Ir₂PdGa (space group P4/mmm) was studied in PBEsol+SOC, where its density of states within about 0.2 eV of the Fermi energy equals 0.749 states/eV per atom.
Within HSE06 hybrid DFT, hexagonal TiB₂ (uniaxial strain ε = -1.5% along [112̄0]) is found to have a density of states within about 0.2 eV of the Fermi energy of 0.100 states/eV per atom, a ΔE vs. the undeformed cell of 4.071 meV per atom and a uniaxial stress (tension positive) of -10.47 GPa.
Within DFT-LDA, V5Ru (space group Cmmm) is found to have a density of states within about 0.2 eV of the Fermi energy of 0.964 states/eV per atom.
Within DFT (PBEsol), SrAg₅ (space group P6/mmm) is found to have a density of states within about 0.2 eV of the Fermi energy of 0.411 states/eV per atom.
Within rSCAN, SrPdAs (space group P6₃/mmc) is found to have a density of states within about 0.2 eV of the Fermi energy of 0.654 states/eV per atom.
Within AM05, NbCu₂ (space group Immm) is found to have a density of states within about 0.2 eV of the Fermi energy of 0.447 states/eV per atom and a Fermi velocity averaged over the Fermi surface of 4.358 10⁵ m/s.
Within r2SCAN+SOC, ScHfMo4 (space group F-43m) (at 10 GPa) is found to have a density of states within about 0.2 eV of the Fermi energy of 0.678 states/eV per atom.
Within r2SCAN meta-GGA, TaPd2P2 (space group P-3m1) is found to have a density of states within about 0.2 eV of the Fermi energy of 0.446 states/eV per atom, a direction-averaged ωp of 5.135 eV, an in-plane Drude plasma frequency of 4.956 eV, an intraband plasma frequency ωp (E ∥ c) of 5.477 eV, a bulk resistivity × MFP, directional mean of 11.69 10⁻¹⁶ Ω m² and a resistivity–mean free path product in the basal plane of 12.27 10⁻¹⁶ Ω m².
RhPt (space group Pm3̄m) was studied in r2SCAN meta-GGA, where its density of states within about 0.2 eV of the Fermi energy equals 1.465 states/eV per atom, its Fermi velocity averaged over the Fermi surface equals 3.873 10⁵ m/s, its direction-averaged ωp equals 8.031 eV and its bulk resistivity × MFP, directional mean equals 4.757 10⁻¹⁶ Ω m².
MgV₂Rh₃ (space group P4/mmm) (lattice fixed to that of MgTi₂Rh₃) was studied in BLYP+SOC, where its density of states within about 0.2 eV of the Fermi energy equals 1.236 states/eV per atom, its largest atomic spin magnetic moment equals 1.000 μ_B and its largest magnitude of the atomic orbital moment μL equals 0.004 μ_B.
Ag₃PdCu₂Sn₂ (space group Amm2) was studied in HSE06 hybrid DFT (remark: doubtful: differences from other cells or methods may come from unequal k-meshes, smearings or other settings), where its density of states within about 0.2 eV of the Fermi energy equals 0.280 states/eV per atom.
Within r2SCAN+rVV10, PtPd₂ (space group Cmcm) (lattice fixed to that of PtNi₂) is found to have a density of states within about 0.2 eV of the Fermi energy of 1.353 states/eV per atom.
ScTa₃Nb₄ (space group P4/mmm) was studied in WC, where its density of states within about 0.2 eV of the Fermi energy equals 1.522 states/eV per atom.
Within optB88-vdW, MoP (space group Cmcm) is found to have a density of states within about 0.2 eV of the Fermi energy of 0.648 states/eV per atom and a Fermi velocity averaged over the Fermi surface of 4.755 10⁵ m/s.
Within DFT (PBEsol), CaTiNiAs₂ (space group I4̄m2) is found to have a density of states within about 0.2 eV of the Fermi energy of 0.249 states/eV per atom, a G_Hill of 25.28 GPa, a VRH-averaged elastic modulus E of 68.12 GPa, a C11 of 131.4 GPa, a C12 of 64.24 GPa and a C13 of 54.58 GPa.
Within r2SCAN+D3(BJ)-ATM, InAl4P2Sb3 (space group R3m) (on the lattice of InAl4P2As3) is found to have a density of states within about 0.2 eV of the Fermi energy of 0.070 states/eV per atom.